SCAN+rVV10 run on rhombohedral AgAu₃Sn₃ (R3̄), Cd substituting for Ag, on 1 of 4 sublattice sites (remark: doubtful: it includes the strain energy of another functional's geometry) finished: energy of substitution = -0.1 eV
r2SCAN meta-GGA run on orthorhombic HfNiSc (Pnma), (001) surface, film 11.4 angstroms in thickness finished: computed bandgap = 0.0 eV
DFT-LDA run on hexagonal Cu₂Ti (P6/mmm), Nb substituting for Ti, on 1 of 9 sublattice sites finished: density of states within about 0.4 eV of the Fermi energy = 0.668 states/eV per atom
r2SCAN meta-GGA run on Ir3PtAl4 (P4/mmm), neutral Al vacancy (13-fold site), 32-atom cell finished: average displacement of first-nearest-neighbor atoms away from the defect site = -0.033 Å, largest displacement of a host atom = 0.123 Å